DFT-r2SCAN predicts that an O atom (bonded to 1 In and 2 Ga; 2.67 Å from the defect) at an O vacancy holding one H (charge +1; as H on metal; the missing O was bonded to 1 In and 2 Ga; nearest metals Ga at 1.7 Å, In at 2.0 Å, Ga at 2.8 Å, Ga at 2.9 Å and Ga at 3.3 Å) in a-In–Ga–Zn–O with cation ratio In:Ga:Zn = 2:3:1 (remark: not checked against measurements; a learned potential made the glass; without the cell's charged background, about 0.2 eV higher per unit of positive charge; with the core hole its sign may differ) has an initial-state O 1s core-level binding energy shift relative to the O average in the defect-free film of -0.39 eV and a defect-induced initial-state shift in the O 1s binding energy of the same atom of -0.18 eV.
DFT-r2SCAN predicts that an O atom (bonded to 1 Ga and 3 Zn; 2.98 Å from the defect) at interstitial H (charge -1; as H on metal; nearest metals Ga at 1.6 Å, In at 2.2 Å, Zn at 2.5 Å, In at 3.4 Å and Ga at 3.5 Å) in a-In–Ga–Zn–O with cation ratio In:Ga:Zn = 1:1:4 (remark: not checked against measurements; a learned potential made the glass; usually not the lowest form at this charge; includes a lasting rearrangement of the glass; without the cell's charged background, about 0.2 eV higher per unit of positive charge; with the core hole its sign may differ) has an initial-state O 1s core-level binding energy shift relative to the O average in the defect-free film of -0.03 eV and a defect-induced initial-state shift in the O 1s binding energy of the same atom of -0.01 eV.
DFT-r2SCAN gives an O atom (neighbours Ga at 2.05 Å (which has 6 O), Zn at 2.05 Å (5 O), Ga at 2.09 Å (4 O), In at 2.15 Å (5 O); 2.85 Å from the defect) at an O vacancy (charge 0; the missing O was bonded to 2 Ga and 1 Zn; nearest metals Ga at 1.6 Å, Zn at 1.6 Å, Ga at 1.7 Å, Zn at 3.1 Å and In at 3.3 Å) in amorphous InGaZnO4 (remark: not checked against measurements; a learned potential made the glass; with the core hole its sign may differ) an initial-state O 1s core-level binding energy shift relative to the O average in the defect-free film of 0.18 eV and a defect-induced initial-state shift in the O 1s binding energy of the same atom of 0.79 eV.
DFT-r2SCAN predicts that an O atom (of a hydroxyl; neighbours Ga at 2.04 Å (which has 5 O), Zn at 2.12 Å (4 O), Zn at 2.16 Å (4 O); H at 0.969 Å; 0.97 Å from the defect) at interstitial H (charge -1; as a hydroxyl; nearest metals Ga at 2.3 Å, Zn at 2.4 Å, Zn at 2.5 Å, Zn at 2.5 Å and In at 3.1 Å) in a-In–Ga–Zn–O with cation ratio In:Ga:Zn = 1:1:2 (remark: not checked against measurements; a learned potential made the glass; it may ionize in a larger cell; metals trap two of the electrons, and in HSE06 such forms are almost never as stable as charge +1; without the cell's charged background, about 0.2 eV higher per unit of positive charge; with the core hole its sign may differ) has an initial-state O 1s core-level binding energy shift relative to the O average in the defect-free film of 1.25 eV and a defect-induced initial-state shift in the O 1s binding energy of the same atom of 1.92 eV.
DFT-r2SCAN gives an O atom (bonded to 2 Ga and 1 Zn; 3.45 Å from the defect) at an O vacancy (charge +2; the missing O was bonded to 1 In and 2 Zn; nearest metals In at 2.3 Å, Zn at 2.6 Å, Zn at 2.9 Å, Zn at 2.9 Å and Zn at 3.1 Å) in a-In–Ga–Zn–O with cation ratio In:Ga:Zn = 1:3:6 (remark: not checked against measurements; a learned potential made the glass; without the cell's charged background, about 0.2 eV higher per unit of positive charge; with the core hole its sign may differ) an initial-state O 1s core-level binding energy shift relative to the O average in the defect-free film of -0.03 eV and a defect-induced initial-state shift in the O 1s binding energy of the same atom of -0.20 eV.
DFT-r2SCAN gives an O atom (bonded to 3 In and 1 Ga; 3.33 Å from the defect) at interstitial H (charge +1; as a hydroxyl; nearest metals Ga at 2.4 Å, In at 2.6 Å, Zn at 2.6 Å, Ga at 2.8 Å and In at 3.1 Å) in amorphous In-Ga-Zn oxide (In:Ga:Zn = 3:2:1) (remark: not checked against measurements; a learned potential made the glass; without the cell's charged background, about 0.2 eV higher per unit of positive charge; with the core hole its sign may differ) an initial-state O 1s core-level binding energy shift relative to the O average in the defect-free film of 0.31 eV and a defect-induced initial-state shift in the O 1s binding energy of the same atom of 0.12 eV.
DFT-r2SCAN predicts that an O atom (of a hydroxyl; neighbours Zn at 1.97 Å (which has 4 O), In at 2.15 Å (5 O), Zn at 2.24 Å (4 O); H at 1.005 Å; 1.0 Å from the defect) at interstitial H (charge +1; as a hydroxyl; nearest metals Zn at 2.4 Å, In at 2.5 Å, Zn at 2.6 Å, In at 2.7 Å and Ga at 3.0 Å) in amorphous In-Ga-Zn oxide (In:Ga:Zn = 4:2:3) (remark: not checked against measurements; a learned potential made the glass; without the cell's charged background, about 0.2 eV higher per unit of positive charge; with the core hole its sign may differ) has an initial-state O 1s core-level binding energy shift relative to the O average in the defect-free film of 1.13 eV and a defect-induced initial-state shift in the O 1s binding energy of the same atom of 1.63 eV.
DFT-r2SCAN predicts that an O atom (bonded to 1 In and 3 Zn; 3.13 Å from the defect) at an O vacancy holding two H (charge +2; as one H on metal and a hydroxyl; the missing O was bonded to 1 In, 1 Ga and 1 Zn; nearest metals Zn at 1.7 Å, Ga at 2.0 Å, In at 2.8 Å, Zn at 3.3 Å and Zn at 3.3 Å) in a-In–Ga–Zn–O with cation ratio In:Ga:Zn = 5:1:6 (remark: not checked against measurements; a learned potential made the glass; without the cell's charged background, about 0.2 eV higher per unit of positive charge; with the core hole its sign may differ) has an initial-state O 1s core-level binding energy shift relative to the O average in the defect-free film of 0.20 eV and a defect-induced initial-state shift in the O 1s binding energy of the same atom of -0.02 eV.